TiAlB4 in Pmmm, #47, fixed ZrAlB4 cell | PBE | mean density of states in a window of roughly ±0.2 eV centred on EF 0.188 states/eV per atom
Fe3CoPt4Ag4 in Pmm2, #25 | WC | mean density of states in a window of roughly ±0.4 eV centred on EF 0.904 states/eV per atom | spin polarization near the Fermi level -62.74 % | maximum local spin moment 3.187 μ_B
GaN, nanosheet | r2SCAN | electron affinity 2.83 eV
NbVC in P3m1, #156 | PBE | D_calc 6.847 g/cm^3 | ⟨dNN⟩ 2.097 Å | cell parameter a 3.029 Å | length of lattice vector c 4.758 Å | mean distance d_avg of the 3 nearest atoms from the Nb site 2.178 Å